CTe2 (I-42d) was studied in r2SCAN+rVV10, where its formation energy per atom equals 0.94 eV atom⁻¹.
beta-HfNBr was studied in optB86b-vdW, where its formation energy per atom equals -1.79 eV atom⁻¹.
the hafnium niobium oxide HfNbO₄ (I4₁md) was studied in r2SCAN+rVV10, where its formation energy per atom equals -3.26 eV atom⁻¹.
Within r2SCAN+rVV10, the mercury cadmium tin selenide Hg₇Cd₂₄SnSe₃₂ (P-43m) is found to have a formation energy per atom of -0.59 eV atom⁻¹.
SrAs₂S₄ (P1) was studied in r2SCAN+rVV10, where its formation energy per atom equals -0.79 eV atom⁻¹.
Within r2SCAN, the iron iridium boride Fe₂IrB₂ (P4/mbm) is found to have a formation energy per atom of -0.17 eV atom⁻¹.
Within r2SCAN+rVV10, In2AsP (P-4m2) is found to have a formation energy per atom of -0.35 eV atom⁻¹.
Ag₂HgGeSe₂S₂ (C2) was studied in HSE06, where its formation energy per atom equals -0.30 eV atom⁻¹.
Ta₅Si₃B (P6₃/mcm) was studied in r2SCAN, where its formation energy per atom equals -0.68 eV atom⁻¹.
Within r2SCAN+U, MoP₂O₇ (Pa-3) is found to have a formation energy per atom of -2.30 eV atom⁻¹.
the barium yttrium manganese oxide Ba₂YMn₃O₈ (P4/mmm) was studied in r2SCAN, where its formation energy per atom equals -2.74 eV atom⁻¹.
Within r2SCAN+rVV10, CdGaSnSb3 (Imm2) is found to have a formation energy per atom of -0.06 eV atom⁻¹.
Within r2SCAN, intermetallic Sr₂Pd₂In (C2/c) is found to have a formation energy per atom of -0.71 eV atom⁻¹.
Within r2SCAN, TiTaAlC (P-3m1) is found to have a formation energy per atom of -0.70 eV atom⁻¹.
U2NiC3 (Pnma) was studied in r2SCAN, where its formation energy per atom equals -0.26 eV atom⁻¹.
SrAu2 (Imma) was studied in r2SCAN, where its formation energy per atom equals -0.79 eV atom⁻¹.